Calculated properties

Within HISS, Au2MgMnN2Pt4 (space group I4/mmm, no. 139) (using the MgMnNi4Au2N2 cell parameters) is found to have a calculated energy band gap of 0.00 eV.
Within PBEsol, PdSi2Y3Zn3 (space group P-62m, no. 189) is found to have an E_form of -0.74 eV/atom.
AuBa2CuO4 (space group P4/mmm, no. 123) ((100) in-plane biaxial strain of -2%) was studied in SevenNet-0 (machine-learned potential), where its softest optical mode frequency at q = 0 (negative if unstable) equals 56.72 cm^-1.
Within M06-SX, Al3Pt (space group P-3m1, no. 164) (using the CuAl3 cell parameters) is found to have an average DOS within approximately ±0.2 eV of the Fermi level of 0.270 states/eV per atom and a Fermi velocity averaged over the Fermi surface of 10.57 10⁵ m/s.